{"formula": "gaseous Rh(Me-amd)(C2H4)2", "case": "name: (N,N'-dimethylacetamidinato)bis(ethylene)rhodium", "xc": "G0W0@ωB97X-D3(BJ)//ωB97X-D3(BJ)", "remark": "not checked against measurements", "IE of occupied level 1, numbered from the top with degenerate levels merged [eV]": 7.2, "IE of occupied level 2, numbered from the top with degenerate levels merged [eV]": 7.5, "IE of occupied level 3, numbered from the top with degenerate levels merged [eV]": 8.1, "IE of occupied level 4, numbered from the top with degenerate levels merged [eV]": 8.8, "IE of occupied level 5, numbered from the top with degenerate levels merged [eV]": 9.7, "IE of occupied level 6, numbered from the top with degenerate levels merged [eV]": 9.8}
{"formula": "gaseous SnH(vinyl)", "case": "name: hydrido(vinyl)tin", "xc": "G0W0@ωB97X-D3(BJ)//ωB97X-D3(BJ)", "IE of occupied level 1, numbered from the top with degenerate levels merged [eV]": 8.6}
{"formula": "gaseous ZnCl(NSi2H6)", "case": "name: chloro(disilylamido)zinc", "xc": "G0W0@ωB97X-D3(BJ)//ωB97X-D3(BJ)", "IE of occupied level 1, numbered from the top with degenerate levels merged [eV]": 10.1}
{"formula": "gaseous InFI2", "case": "name: fluorodiiodoindium", "xc": "G0W0@ωB97X-D3(BJ)//ωB97X-D3(BJ)", "IE of occupied level 1, numbered from the top with degenerate levels merged [eV]": 10.3}
{"formula": "gaseous MoCp2(OMe)2", "case": "name: bis(cyclopentadienyl)dimethoxomolybdenum", "xc": "G0W0@ωB97X-D3(BJ)//ωB97X-D3(BJ)", "remark": "not checked against measurements", "IE of occupied level 1, numbered from the top with degenerate levels merged [eV]": 6.3, "IE of occupied level 2, numbered from the top with degenerate levels merged [eV]": 7.7, "IE of occupied level 3, numbered from the top with degenerate levels merged [eV]": 8.3, "IE of occupied level 4, numbered from the top with degenerate levels merged [eV]": 8.7, "IE of occupied level 5, numbered from the top with degenerate levels merged [eV]": 9.2, "IE of occupied level 6, numbered from the top with degenerate levels merged [eV]": 9.8}
{"formula": "gaseous V(tBu)Cl3", "case": "name: (tert-butyl)trichlorovanadium", "xc": "G0W0@ωB97X-D3(BJ)//ωB97X-D3(BJ)", "remark": "not checked against measurements", "IE of occupied level 1, numbered from the top with degenerate levels merged [eV]": 9.1, "IE of occupied level 2, numbered from the top with degenerate levels merged [eV]": 9.7, "IE of occupied level 3, numbered from the top with degenerate levels merged [eV]": 9.8, "IE of occupied level 4, numbered from the top with degenerate levels merged [eV]": 11.1, "IE of occupied level 5, numbered from the top with degenerate levels merged [eV]": 11.5, "IE of occupied level 6, numbered from the top with degenerate levels merged [eV]": 11.5}
{"formula": "gaseous CH2NMe2", "case": "name: dimethylaminomethyl radical", "xc": "G0W0@ωB97X-D3(BJ)//ωB97X-D3(BJ)", "remark": "not checked against measurements", "IE of occupied level 1, numbered from the top with degenerate levels merged [eV]": 6.4, "IE of occupied level 2, numbered from the top with degenerate levels merged [eV]": 9.8, "IE of occupied level 3, numbered from the top with degenerate levels merged [eV]": 11.1, "IE of occupied level 4, numbered from the top with degenerate levels merged [eV]": 13.4, "IE of occupied level 5, numbered from the top with degenerate levels merged [eV]": 13.7, "IE of occupied level 6, numbered from the top with degenerate levels merged [eV]": 13.8}
{"formula": "gaseous Te(CF3)Cl", "case": "name: chloro(trifluoromethyl)tellurium", "xc": "G0W0@ωB97X-D3(BJ)//ωB97X-D3(BJ)", "IE of occupied level 1, numbered from the top with degenerate levels merged [eV]": 9.1}
{"formula": "gaseous Mo(NtBu)(NH2)2", "case": "name: diamido(tert-butylimido)molybdenum", "xc": "G0W0@ωB97X-D3(BJ)//ωB97X-D3(BJ)", "remark": "not checked against measurements; a ground state's spin is unsure", "IE of occupied level 1, numbered from the top with degenerate levels merged [eV]": 6.1, "IE of occupied level 2, numbered from the top with degenerate levels merged [eV]": 9.3, "IE of occupied level 3, numbered from the top with degenerate levels merged [eV]": 9.4, "IE of occupied level 4, numbered from the top with degenerate levels merged [eV]": 10.1, "IE of occupied level 5, numbered from the top with degenerate levels merged [eV]": 10.3, "IE of occupied level 6, numbered from the top with degenerate levels merged [eV]": 12.2}
{"formula": "gaseous Co(acac)(CO)", "case": "name: (acetylacetonato)(carbonyl)cobalt", "xc": "G0W0@ωB97X-D3(BJ)//ωB97X-D3(BJ)", "remark": "not checked against measurements", "IE of occupied level 1, numbered from the top with degenerate levels merged [eV]": 7.7, "IE of occupied level 2, numbered from the top with degenerate levels merged [eV]": 8.0, "IE of occupied level 3, numbered from the top with degenerate levels merged [eV]": 8.1, "IE of occupied level 4, numbered from the top with degenerate levels merged [eV]": 8.2, "IE of occupied level 5, numbered from the top with degenerate levels merged [eV]": 8.5, "IE of occupied level 6, numbered from the top with degenerate levels merged [eV]": 8.6}
{"formula": "gaseous RuBr", "case": "name: ruthenium monobromide", "xc": "G0W0@ωB97X-D3(BJ)//ωB97X-D3(BJ)", "remark": "not checked against measurements", "IE of occupied level 1, numbered from the top with degenerate levels merged [eV]": 8.1, "IE of occupied level 2, numbered from the top with degenerate levels merged [eV]": 8.9, "IE of occupied level 3, numbered from the top with degenerate levels merged [eV]": 10.0, "IE of occupied level 4, numbered from the top with degenerate levels merged [eV]": 10.2, "IE of occupied level 5, numbered from the top with degenerate levels merged [eV]": 10.7, "IE of occupied level 6, numbered from the top with degenerate levels merged [eV]": 11.1}
{"formula": "gaseous La(NEtMe)2(OH)", "case": "name: bis(ethylmethylamido)(hydroxo)lanthanum", "xc": "G0W0@ωB97X-D3(BJ)//ωB97X-D3(BJ)", "remark": "not checked against measurements", "IE of occupied level 1, numbered from the top with degenerate levels merged [eV]": 7.3, "IE of occupied level 2, numbered from the top with degenerate levels merged [eV]": 7.6, "IE of occupied level 3, numbered from the top with degenerate levels merged [eV]": 9.4, "IE of occupied level 4, numbered from the top with degenerate levels merged [eV]": 9.8, "IE of occupied level 5, numbered from the top with degenerate levels merged [eV]": 10.4, "IE of occupied level 6, numbered from the top with degenerate levels merged [eV]": 12.0}